Simulation summary

[r2SCAN meta-GGA] beta-B2O3 [Cmc21]: high-frequency dielectric constant = 2.89, lowest optical phonon frequency ω_opt(Γ) = 289 cm-1, ω_max(Γ) with LO–TO splitting = 1537 cm-1, average frequency of the IR-active modes = 785 cm-1
[r²SCAN+rVV10] HgGa2Se4 [I-42m]: total magnetic moment per atom = 0.00 μB/atom
[r²SCAN+rVV10] rock-salt CdTe [Fm-3m]: transparency bandwidth above the lowest plasmon energy = 0.94 eV, width of the spectral range with hyperbolic behavior = 0.00 eV, chroma = 5, CIELAB lightness = 70, a* (CIE 1976 L*a*b*) = 0.00, yellowness (b*) = -5
[DFT (PBE)] cubic AgPdMg2 [Fm-3m, no. 225]: heat of formation = -0.48 eV atom⁻¹
[r²SCAN+D4] tetragonal AlSbO4 [P-421m, no. 113]: heat of formation = -2.37 eV atom⁻¹
[r2SCAN meta-GGA] trigonal Pb2RaCl6 [P-3m1, no. 164]: clamped-ion permittivity ε∞ computed with the r2SCAN functional = 3.71
[DFT (PBE)] hexagonal Al2Ir3Th [P6/mmm, no. 191]: V/N = 17.5 A^3/atom
[DFT (PBEsol)] tetragonal Co2SrP2 [I4/mmm, no. 139] (remark: the magnetic order is undecided): total magnetic moment per atom = 0.14 μB/atom
[r²SCAN+rVV10] orthorhombic HgBa2As2 [Pmm2, no. 25]: density = 6.45 g/cm³, signed distance to the hull of all other phases (positive above) = 67 meV per atom, energy of cohesion = 3.29 eV atom⁻¹
[r²SCAN+rVV10] rhombohedral Na2CN [R3m, no. 160]: smallest eigenvalue of the plasma frequency tensor = 1.39 eV, planar-surface αs = 61 %, −Re(ε)/Im(ε) at a wavelength of 633 nm = 0.50, spectral reflectance at 633 nm = 41 %
[the Wannier-Mott model (on r²SCAN's masses and permittivity)] tetragonal ordered Mg0.5Cd0.5S [P-4m2, no. 115]: exciton radius in the hydrogenic Wannier-Mott model = 14.6 Å, Eb (Wannier-Mott) = 0.109 eV
[HSE06 hybrid DFT] Li2VSbO6 [R3]: calculated direct band gap = 3.51 eV
[r²SCAN+rVV10] MgMnCl6 [R3]: density = 2.66 g/cm³, signed distance to the hull of all other phases (positive above) = -22 meV per atom, energy of cohesion = 3.24 eV atom⁻¹
[r²SCAN+rVV10] rhombohedral SnLiBr3 [R3c, no. 161]: density = 4.22 g/cm³, energy of cohesion = 3.08 eV atom⁻¹
[the learned potential PET-MAD, at its own relaxed structure and not DFT's] rhombohedral Ga2Sr2P [R-3m, no. 166]: volume V after geometry optimisation with a machine-learned force field = 27.35 A^3/atom, MLFF-predicted E_form after MLFF relaxation = -0.817 eV atom⁻¹, MLIP energy above competing phases (MLIP-relaxed structures) = 87 meV per atom
[r²SCAN+rVV10] monoclinic HgTl2Br4 [P21, no. 4]: total magnetic moment per atom = 0.00 μB/atom